Task: estimate the r²SCAN+rVV10 result for C$_{14}$H$_{14}$CdCl$_{2}$N$_{2}$O$_{4}$ [P$\bar{1}$].
Answer: V/N 10 Å³/atom

Q: What does r²SCAN+rVV10 give for SnAs$_{2}$ [Pa$\bar{3}$]?
A: The number of electrons in occupied 5s states per Sn atom is 1.4, the band center ε_5s − E$_{F}$ of occupied Sn states is -7.91 eV, the number of electrons in occupied 5p states per Sn atom is 2.2, the number of electrons in occupied 4s states per As atom is 1.7, the band center ε_4s − E$_{F}$ of occupied As states is -11.06 eV and the number of electrons in occupied 4p states per As atom is 3.5.

Task: estimate the r2SCAN meta-GGA result for InPd$_{2}$U$_{2}$ [P4/mbm].
Answer: number of electrons in occupied 6d states per U atom 2.5, band center ε_6d − E$_{F}$ of occupied U states -2.56 eV, number of electrons in occupied 5f states per U atom 3.0, band center ε_5f − E$_{F}$ of occupied U states -0.52 eV, number of electrons in occupied 4d states per Pd atom 9.1 and band center ε_4d − E$_{F}$ of occupied Pd states -3.80 eV

Task: estimate the r2SCAN meta-GGA result for Sr2Rh4PdSn3 [P-4m2].
Answer: number of electrons in occupied 5p states per Sn atom 2.8 and band center ε_5p − E$_{F}$ of occupied Sn states -3.03 eV

Q: What does r2SCAN meta-GGA give for PaMnP$_{2}$N$_{6}$ [C2/c]?
A: The average Bader volume per Mn atom is 8.1 Å3, the average Bader volume per Pa atom is 15.8 Å3, the average Bader volume per P atom is 3.5 Å3 and the average Bader volume per N atom is 13.1 Å3.

Q: What does r²SCAN+U+rVV10 give for Mn$_{2}$Rb$_{3}$Br$_{2}$Cl$_{5}$ [I4/mmm]?
A: The density of states effective mass for electrons is 3.4 m_e, the effective conduction band density of states (300 K) is 1.6e+20 cm⁻³, the separation between the lowest conduction band and the next one of the same spin is 0.00 eV, the effective hole mass is 4.0 m_e, the m$_{h}$* (DOS) is 5.4 m_e and the effective valence band density of states (300 K) is 3.2e+20 cm⁻³.

Task: estimate the r2SCAN meta-GGA result for K3Ac3NpO8 [R-3m].
Answer: magnitude of m$_{s}$(Np) with SOC 2.47 μB and net μ$_{spin}$ (SOC) 2.86 μB per formula unit

Q: What does r2SCAN meta-GGA give for EuMg(CO3)2 [R-3]?
A: The electric field gradient V$_{zz}$ at Eu is -5.50 ×10²¹ V/m², the electric field gradient asymmetry η at the europium nucleus is 0.00, the absolute value of the nuclear quadrupole coupling constant of europium is 120 MHz, the highest NQR transition frequency for Eu is 36.0 MHz, the electric field gradient V$_{zz}$ at Mg is -0.027 ×10²¹ V/m² and the electric field gradient asymmetry η at the magnesium nucleus is 0.00.

Task: estimate the r²SCAN+rVV10 result for SrNb4Se8 [C2/m].
Answer: 4d-projected local density of states at the Fermi level per eV per strontium atom 0.015, 4d-projected local density of states at the Fermi level per eV per niobium atom 0.16 and 4p-projected local density of states at the Fermi level per eV per selenium atom 0.025

Q: What does r2SCAN meta-GGA give for Be$_{2}$PtZr$_{2}$ [P4/mbm]?
A: The ρλ along the worst axis is 37.0 ×10⁻¹⁶ Ω m².

Task: estimate the r²SCAN shifted to the HSE06 gap result for KPH2S2 [C2/c].
Answer: refractive index in the long-wavelength limit 1.79, clamped-ion dielectric permittivity ε(∞) 3.19, n(589 nm) 1.83, birefringence Δn at long wavelengths 0.253, Δn at 589 nm 0.281 and ν$_{d}$ 27

Q: What does r²SCAN+rVV10 give for Sr8CaP6 [R-3]?
A: The mean Bader charge on strontium atoms is 1.38 e, the mean Bader charge on calcium atoms is 1.43 e and the mean Bader charge on phosphorus atoms is -2.07 e.